Calculated properties

GaAlAs2 (P-4m2) at a substitutional Be doping level of 1.4×10²¹/cm³ (12.5% of Al positions), ordered alloy, neutral dopants in a periodic supercell, undoped r2SCAN lattice parameters, without SOC | LAK on r²SCAN geometries (remark: not checked against measurements) | free-hole density normalized to the dopant density (p/N_dop): 1